tetragonal Ga2IrMn (space group P4/mmm) by optB88-vdW -> density of states N(E) averaged over approximately EF ± 0.2 eV 0.389 states/eV per atom, average electron speed at the Fermi level 5.650 10⁵ m/s, spin polarization around the Fermi energy -13.79 %, maximum atom-resolved spin moment 2.347 μ_B
Ba2OsAlO6 (space group Fm-3m) by PBEsol (remark: not the ground state) -> density of states N(E) averaged over approximately EF ± 0.2 eV 0.294 states/eV per atom, spin polarization around the Fermi energy 17.17 %, G_VRH 98.09 GPa, VRH Young's modulus 247.5 GPa, elastic constant C11 267.8 GPa, elastic constant C12 126.0 GPa
hexagonal Ba3P (space group P6_3/mcm), external pressure of 6 GPa by PBEsol (remark: doubtful) -> density of states N(E) averaged over approximately EF ± 0.2 eV 0.762 states/eV per atom
AgTe3 (space group Im-3m), +0.75% uniaxial strain along [111] by PBE (remark: doubtful) -> density of states N(E) averaged over approximately EF ± 0.2 eV 0.416 states/eV per atom, average electron speed at the Fermi level 8.071 10⁵ m/s
tetragonal Ba2O6TiW (space group P4/mmm) by PBEsol -> density of states N(E) averaged over approximately EF ± 0.2 eV 0.278 states/eV per atom
cubic europium monotelluride (space group Fm-3m), -2% uniaxial deformation along [111] by PBE (remark: doubtful) -> density of states N(E) averaged over approximately EF ± 0.2 eV 0.599 states/eV per atom, spin polarization around the Fermi energy 83.27 %
trigonal C3CrMoTa (space group P3m1) by PW91 -> density of states N(E) averaged over approximately EF ± 0.2 eV 0.454 states/eV per atom, spin polarization around the Fermi energy 1.47 %, maximum atom-resolved spin moment 1.959 μ_B
tetragonal Al2CoNi (space group P4/mmm) by optB86b-vdW -> density of states N(E) averaged over approximately EF ± 0.2 eV 0.493 states/eV per atom, average electron speed at the Fermi level 4.437 10⁵ m/s, spin polarization around the Fermi energy 12.95 %, maximum atom-resolved spin moment 0.497 μ_B
WPBr (space group P-6m2) by LDA -> density of states N(E) averaged over approximately EF ± 0.2 eV 0.808 states/eV per atom
tetragonal NbO6Zr2 (space group I4/mmm), under biaxial strain of +1.2% in the (110) plane by LAK -> density of states N(E) averaged over approximately EF ± 0.2 eV 0.547 states/eV per atom
tetragonal AgCoEu2 (space group P4/mmm) by PBEsol (remark: doubtful) -> density of states N(E) averaged over approximately EF ± 0.2 eV 1.744 states/eV per atom, average electron speed at the Fermi level 1.456 10⁵ m/s, spin polarization around the Fermi energy 75.99 %, maximum atom-resolved spin moment 6.588 μ_B
Hf3V2N5 (space group Immm), on the lattice of Hf3Zr2N5 by PBEsol -> density of states N(E) averaged over approximately EF ± 0.2 eV 0.552 states/eV per atom
LaIn2Sn (space group P4/mmm) by r2SCAN -> density of states N(E) averaged over approximately EF ± 0.2 eV 0.501 states/eV per atom, G_VRH 27.42 GPa, VRH Young's modulus 70.76 GPa, elastic constant C11 90.00 GPa, elastic constant C12 46.15 GPa, elastic constant C13 37.98 GPa
tetragonal WSi2 (space group I4/mmm), -2% uniaxial strain along [001] by r2SCAN -> density of states N(E) averaged over approximately EF ± 0.2 eV 0.067 states/eV per atom
palladosilicide (dipalladium silicide), +1.2% uniaxial deformation along [1-100] by PBEsol -> density of states N(E) averaged over approximately EF ± 0.2 eV 0.205 states/eV per atom, E_strain 0.698 meV per atom, tension-positive uniaxial stress 1.284 GPa
trigonal CSi3 (space group P3m1), under +3.6% shear between [0001] and [1-100] by PBE -> density of states N(E) averaged over approximately EF ± 0.2 eV 0.246 states/eV per atom, average electron speed at the Fermi level 5.592 10⁵ m/s
rhombohedral AsPb2Pd3 (space group R-3m) by r²SCAN+SOC -> density of states N(E) averaged over approximately EF ± 0.2 eV 0.346 states/eV per atom
rhombohedral HfO4V (space group R-3m) by LAK -> density of states N(E) averaged over approximately EF ± 0.2 eV 0.471 states/eV per atom, spin polarization around the Fermi energy 100 %, maximum atom-resolved spin moment 1.153 μ_B
tetragonal AuLa2Zn (space group P4/mmm), +2.4% equibiaxial strain in (001), other strain components zero by PBEsol -> density of states N(E) averaged over approximately EF ± 0.2 eV 0.983 states/eV per atom
HgZnSTe (space group R3m) by r2SCAN -> density of states N(E) averaged over approximately EF ± 0.2 eV 0.050 states/eV per atom
trigonal Al2Cu (space group P-3m1), under biaxial strain of -1% in the (0001) plane by r2SCAN -> density of states N(E) averaged over approximately EF ± 0.2 eV 0.209 states/eV per atom, average electron speed at the Fermi level 11.11 10⁵ m/s, E_strain 2.054 meV per atom, ⟨σ∥⟩ (tension positive) -2.310 GPa
hexagonal Co4GeSi (space group P-6m2) by PBEsol -> density of states N(E) averaged over approximately EF ± 0.2 eV 0.979 states/eV per atom
monoclinic HfMoN4V2 (space group P2/m), under biaxial strain of -0.8% in the (001) plane by LDA -> density of states N(E) averaged over approximately EF ± 0.2 eV 0.390 states/eV per atom
cubic AlZn (space group Pm-3m) by PBEsol -> density of states N(E) averaged over approximately EF ± 0.2 eV 0.358 states/eV per atom, average electron speed at the Fermi level 16.72 10⁵ m/s, relative energy vs. the Cm polymorph 103.0 meV per atom